First-principles data

InGaPSb(100) slab (Pmm2), film thickness 6.3 Å; rev-vdW-DF2 (remark: doubtful); E_vac − E_F: 4.55 eV
WC-type RuB, N atom occupying a B lattice site, 25% N substitution; r²SCAN; density of states within about 0.4 eV of the Fermi energy: 0.382 states/eV per atom
Ti2Co (Fd-3m), W substituting for Ti (6-fold site), 1 in 16; r²SCAN; cell parameter a: 11.17 angstrom; average of the 6 shortest interatomic distances from the doping site: 2.460 angstrom; relative change in volume per atom: 0.155 %
In2AsSb(110) slab (I-42d), film thickness 6.7 Å; r²SCAN; VBM depth below vacuum: 4.94 eV
MgCu2Zn4 (I4/mmm), neutral Zn vacancy, 28-atom cell; r2SCAN+D3(BJ)-ATM; density of states within about 0.4 eV of the Fermi energy: 0.279 states/eV per atom
BaMgAuAg(11-20) slab (R3m), film thickness 7.1 Å; PBEsol; surface energy σ: 0.71 J/m2
TiIr2Ga(100) slab (I4/mmm), film thickness 4.1 Å; r²SCAN; surface energy σ: 2.44 J/m2
Cs2HfCl5I (I4mm); vdW-DF-cx; average volume per atom: 33.5 Å^3/atom
Co4Pt3Pd2Ni (P4/mmm); PBEsol (remark: without LO-TO splitting); highest optical phonon frequency at Γ: 259 1/cm
Zr3Ge2 (P4/mbm), neutral Zr vacancy (6-fold site), 30-atom supercell; LDA; density of states within about 0.4 eV of the Fermi energy: 0.741 states/eV per atom
La2Zr2GeO9 (C2/m), N atom occupying an O lattice site (site 3 of 7), sublattice concentration 1/18; DD-RSH-CAM; theoretical largest energy gap near the Fermi level: 4.096 eV; theoretical E_gap (HOMO-LUMO): 4.096 eV; net spin magnetisation per cell: 1 Bohr magnetons; largest single-site spin moment (m_max): 0.663 Bohr magnetons
RbCrCl3(110) slab (C2/c), film thickness 12.0 Å; r²SCAN (remark: not the ground state); VBM depth below vacuum: 3.91 eV